DFT results

crystal  space group  case  theory  remark  result
molybdenum  Im-3m, No. 229  O-P pair (interstitial O and P on Mo's site), supercell with 108 lattice sites  r2SCAN  not checked against measurements; the interaction reaches far, so further shells and periodic images may matter  maximum binding energy among the configurations examined (attraction positive) 0.772 eV
transition state for H diffusion into Al-terminated NiAl(100)  -  10.6×10¹⁴ H atoms/cm² adlayer (7 per cell), weakest-bound atom, others on the surface, between most stable sites at ≤ 2.15 Å and 2.15–4.3 Å depth  rev-vdW-DF2  -  maximum displacement of a substrate atom due to all H atoms in the supercell 0.20 Å; H-induced host strain energy (supercell total for all H atoms) 0.67 eV
tantalum  Im-3m, No. 229  randomly placed Pd atoms on Ta sites, 3.0 defects per 100 lattice sites, static lattice, directionally averaged  PBEsol + Kubo-Greenwood  -  ρ<sub>0</sub> 9.8 μΩ·cm; ratio of residual resistivity ρ<sub>0</sub> to defect content 3.3 μΩ cm per % of sites
HCO(ads) → CO(ads) + H(ads) on Al/Cu-terminated θ-CuAl<sub>2</sub>(101)  -  -  harmonic transition-state theory on rev-vdW-DF2  this method missed its lab check on barriers  300 °C reverse rate constant per site at unit coverages, log10(k/s⁻¹) 7.2